DFT-r2SCAN gives Ca₄GeN₄ [P2₁/c] a d_NN(Ge–N) of 1.88 angstrom and a d_NN(Ca–N) of 2.33 angstrom.
DFT-r2SCAN gives Ti₂CS MAX phase a d_NN(Ti–C) of 2.16 angstrom and a d_NN(Ti–S) of 2.51 angstrom.
DFT-r2SCAN gives Ag₅Pb₂O₆ [P-31m] a d_NN(Ag–O) of 2.12 angstrom and a d_NN(Pb–O) of 2.24 angstrom.
r2SCAN+U gives iron(II,III) oxide [Imma] a d_NN(Fe–O) of 1.88 angstrom.
DFT-r2SCAN predicts that Nb7B4C4 [Immm] has a d_NN(B–B) of 1.83 angstrom, a d_NN(Nb–C) of 2.12 angstrom and a d_NN(Nb–B) of 2.36 angstrom.
DFT-r2SCAN predicts that Fe₂Co₃Ni₂ [C2/m] has a d_NN(Co–Co) of 2.38 angstrom, a d_NN(Ni–Ni) of 2.40 angstrom and a d_NN(Fe–Co) of 2.48 angstrom.
DFT-r2SCAN predicts that Sc₅Ti₃N₈ [R-3m] has a d_NN(Ti–N) of 2.15 angstrom and a d_NN(Sc–N) of 2.19 angstrom.
DFT-r2SCAN gives Ca₂Hf₃O₈ [C2/m] a d_NN(Hf–O) of 2.03 angstrom and a d_NN(Ca–O) of 2.34 angstrom.
r2SCAN+rVV10 gives UCl2F [Cmcm] a d_NN(U–F) of 2.31 angstrom and a d_NN(U–Cl) of 2.90 angstrom.
DFT-r2SCAN gives Zr5Os4Ag [P4/mmm] a d_NN(Zr–Os) of 2.82 angstrom and a d_NN(Zr–Ag) of 3.00 angstrom.
r2SCAN+rVV10 predicts that CuCd2GaSe4 [I-42m] has a d_NN(Cu–Se) of 2.43 angstrom, a d_NN(Ga–Se) of 2.43 angstrom and a d_NN(Cd–Se) of 2.63 angstrom.
r2SCAN+U+rVV10 predicts that Ni₂MnBr₆ [C2/m] has a d_NN(Ni–Br) of 2.55 angstrom and a d_NN(Mn–Br) of 2.66 angstrom.
DFT-r2SCAN gives Gd5Ru2O12 [C2/m] a d_NN(Ru–O) of 1.93 angstrom and a d_NN(Gd–O) of 2.30 angstrom.
DFT-r2SCAN predicts that CuMnTeO6 [P42nm] has a d_NN(Mn–O) of 1.91 angstrom, a d_NN(Te–O) of 1.93 angstrom and a d_NN(Cu–O) of 2.00 angstrom.
r2SCAN+rVV10 predicts that NiPtF₂ [R-3m] has a d_NN(Ni–F) of 1.96 angstrom and a d_NN(Pt–Pt) of 2.75 angstrom.
r2SCAN+rVV10 gives CsF·2H₂O [Pmc2₁] a d_NN(O–H) of 0.98 angstrom, a d_NN(H–F) of 1.68 angstrom and a d_NN(Cs–O) of 2.98 angstrom.
r2SCAN+rVV10 gives Hf(SO4)2·4H2O [Fddd] a d_NN(H–O) of 0.98 angstrom, a d_NN(S–O) of 1.47 angstrom and a d_NN(Hf–O) of 2.16 angstrom.
DFT-r2SCAN predicts that double perovskite Ca₂CoReO₆ has a d_NN(Re–O) of 1.88 angstrom, a d_NN(Co–O) of 2.05 angstrom and a d_NN(Ca–O) of 2.33 angstrom.
r2SCAN+rVV10 gives KTlPbO₂ [C2/m] a d_NN(Pb–O) of 2.16 angstrom, a d_NN(Tl–O) of 2.43 angstrom and a d_NN(K–O) of 2.57 angstrom.
r2SCAN+rVV10 predicts that HgGa₄As₄Se [R3m] has a d_NN(Ga–Se) of 2.40 angstrom, a d_NN(Ga–As) of 2.45 angstrom and a d_NN(Hg–As) of 2.53 angstrom.
r2SCAN+U predicts that Mn₃Nb₆O₁₁ [P-3m1] has a d_NN(Mn–O) of 2.04 angstrom and a d_NN(Nb–O) of 2.08 angstrom.
r2SCAN+rVV10 gives AgCd₂GaTe₄ [I-42m] a d_NN(Ga–Te) of 2.63 angstrom, a d_NN(Ag–Te) of 2.79 angstrom and a d_NN(Cd–Te) of 2.81 angstrom.
DFT-r2SCAN gives Gd3Al5O12 [Ia-3d] a d_NN(Al–O) of 1.77 angstrom and a d_NN(Gd–O) of 2.34 angstrom.
DFT-r2SCAN gives Mg₂Ir₃Sb [P-3m1] a d_NN(Mg–Ir) of 2.67 angstrom and a d_NN(Ir–Sb) of 2.70 angstrom.